Mn₄Pd₈MgInBi₂ (No. 12) was studied in GGA-PBEsol, where its net moment equals 1.1 μB per atom.

V₂ReS₄Se₂ (No. 156) was studied in optB88-vdW, where its net moment equals 0.2 μB per atom.

AgTlMnTe2 (F222) (at 2 GPa) was studied in GGA-PBEsol, where its net moment equals 0.0 μB per atom.

Within PBEsol+SOC, the Mn-Cd-Al compound MnCdAl₂ (No. 139) (on the lattice of MnGaAl2) is found to have a net moment of 0.3 μB per atom.

rubidium nickel fluoride (RbNiF₆) (No. 166) (on the lattice of RbPdF6) was studied in DFT-LDA, where its net moment equals 0.1 μB per atom.

the Co-Ni compound Co₃Ni (No. 139) was studied in PBEsol+SOC, where its net moment equals 1.4 μB per atom.

the Mn-Ni compound MnNi₅ (No. 189) was studied in HSE06 hybrid DFT, where its net moment equals 1.3 μB per atom.

CuSbF₆ (No. 156) was studied in r2SCAN+D3(BJ), where its net moment equals 0.1 μB per atom.

bismuth ruthenium aluminum oxide (Bi₂RuAlO₆) (No. 148) was studied in revTPSS, where its net moment equals 0.1 μB per atom.

Ni5Si (Cmmm) (+1.6% biaxial strain in the (001) plane, other dimensions held) was studied in GGA-PBEsol, where its net moment equals 0.1 μB per atom.

Within DFT-LDA, the Co-Pt compound CoPt₂ (No. 139) (-1% biaxial strain in the (001) plane) is found to have a net moment of 0.8 μB per atom.

Within GGA-PBEsol, ordered ScZr₀.₅Ti₀.₅Co₂ (No. 123) (+3.6% biaxial strain in the (100) plane) is found to have a net moment of 0.2 μB per atom.

the Ir-Co-Pt compound IrCo₃Pt (No. 160) was studied in GGA-PBEsol, where its net moment equals 1.1 μB per atom.

HfVPt2Se8 (P2/m) (spins alternating (100) planes) was studied in HSE06+D3(BJ), where its net moment equals 0.0 μB per atom.

the Ni-Cu compound NiCu (No. 221) was studied in HSE06 hybrid DFT, where its net moment equals 0.3 μB per atom.

Within GGA-PBEsol, barium titanium indium oxide (BaTi₂InO₆) (No. 8) is found to have a net moment of 0.1 μB per atom.

HfZrMoTiO8 (P222) (+1.6% uniaxial strain along [010]) was studied in r2SCAN+D3(BJ), where its net moment equals 0.2 μB per atom.

TiWMoCo (Imm2) was studied in DFT-LDA, where its net moment equals 0.0 μB per atom.

Within HSE06+D3, C₆H₁₆CoN₁₀O₈ (No. 2) is found to have a net moment of 0.1 μB per atom.

Within HISS, the Fe-Co-Pt compound FeCo₄Pt (No. 191) (+3% shear strain between [0001] and [11-20]) is found to have a net moment of 1.9 μB per atom.

Within r2SCAN meta-GGA, the Fe-Co-Al compound Fe₃Co₂Al₃ (No. 160) (at 9 GPa) (remark: doubtful) is found to have a net moment of 0.5 μB per atom.

Within GGA-PBEsol, calcium ruthenium oxide (Ca₄RuO₆) (No. 167) (-0.8% uniaxial strain along [0001]) is found to have a net moment of 0.2 μB per atom.

potassium molybdenum selenide (K₃MoSe₄) (No. 217) (on the lattice of K3MoS4) was studied in v2-sregTM, where its net moment equals 0.1 μB per atom.

Within GGA-PBEsol, cesium iron oxide (Cs₃FeO₄) (No. 139) is found to have a net moment of 0.6 μB per atom.

Within PBEsol+U, a two-dimensional (2D) nanosheet of CrOCl (-0.5% uniaxial strain in its plane, at right angles to a shortest lattice vector) is found to have a net moment of 1.0 μB per atom.

Within HSE12s, the Y-Cr-Pt compound YCrPt₆ (No. 123) is found to have a net moment of 0.3 μB per atom.

Within HSE06 hybrid DFT, the Ru-Co-Ni compound RuCo₃Ni₂ (No. 38) is found to have a net moment of 1.4 μB per atom.

Within vdW-DF2, the Fe-Ir-Al compound Fe₂IrAl₃ (No. 123) is found to have a net moment of 0.2 μB per atom.

the U-Ni-Zn-Sn compound U₂NiZnSn₂ (No. 187) (+2% biaxial strain in the (0001) plane) was studied in vdW-DF-cx, where its net moment equals 0.9 μB per atom.

Within PBEsol+SOC, the Cr-Al compound Cr₄Al₁₁ (No. 2) (at 12 GPa) (remark: doubtful: the cells may differ in a second way, such as a distortion that only some of them made, so their differences needn't come from the stated change) is found to have a net moment of 0.0 μB per atom.

PuIn3 (Pm-3m) was studied in DFT-LDA, where its net moment equals 0.0 μB per atom.

CsErSe2 (R-3m) was studied in GGA-PBEsol, where its net moment equals 0.7 μB per atom.